DFT results

crystal & space group & functional & result \\
\hline
Sr$_6$YGa(BO$_3$)$_6$ & R$\bar{3}$ & HSE06 & theoretical band gap 6.5 eV \\
Li$_2$MoBr$_6$ & R$\bar{3}$ & r²SCAN+U+rVV10 shifted to the HSE06 gap & ordinary refractive index at 589 nm 1.95; c-axis refractive index at 589 nm 2.08 \\
Hf6Sn2As & P-62m & r2SCAN & formation energy from the elements -0.6 eV/atom \\
Rb$_5$SbS$_4$Br$_2$ & Amm2 & r²SCAN+rVV10 & b-axis hole effective mass 2.2 m₀; hole effective mass along [001] 3.4 m₀ \\
Y$_3$CSe & C2/c & r2SCAN & saturation magnetic polarisation J$_s$ 0.018 T; spin polarization ratio at the Fermi level 4 % \\
BiInF$_6$ & R$\bar{3}$ & r2SCAN & electron effective mass in the ab plane 0.77 m₀; m$_e$* along c 0.66 m₀ \\
CrMn$_3$Co$_4$ & I4/mmm & r2SCAN & absorptive part of the interband relative permittivity at 0.5 eV 44; absorptive part of the interband relative permittivity at 0.75 eV 57; absorptive part of the interband relative permittivity at 1 eV 60; absorptive part of the interband relative permittivity at 1.25 eV 52; absorptive part of the interband relative permittivity at 1.5 eV 43; absorptive part of the interband relative permittivity at 2 eV 25 \\
Mg2NbIr2 & Cmmm & r2SCAN & formation energy from the elements -0.4 eV/atom \\
VNi$_{15}$Si$_4$ & P4/mmm & r2SCAN & absorption cross section per unit volume of a small sphere in water from 400 to 700 nm 14 μm²/μm³; absorption cross section per unit volume of a small sphere in water from 700 to 1350 nm 2.4 μm²/μm³ \\
Y$_3$CrO$_6$ & R$\bar{3}$ & r²SCAN+U shifted to the HSE06 gap & direct absorption onset at α = 1 μm⁻¹ 5.02 eV; theoretical energy difference ΔE (absorption onset minus band gap) 0.17 eV; direct absorption onset at α = 10 μm⁻¹ 6.30 eV; linear absorption coefficient (direct transitions, 589 nm) 0.00 per μm; maximum theoretical PV efficiency for a 0.5-micrometer-thick absorber (direct absorption only) 0.0 % \\
La$_6$Rh$_3$Au & P2$_1$/m & r2SCAN & N(E$_F$) 0.57 per eV per atom \\
MnRhCuZn & I-4m2 & r2SCAN & net spin moment 0.0 μB/atom \\